crystal	symmetry	theory	lowest optical phonon at the zone centre (negative if imaginary) [cm⁻¹]
CoGe2	Fm-3m, No. 225	GGA-PBEsol	183.7
WCu2Al	P4mm, No. 99	EAM (force field)	109.6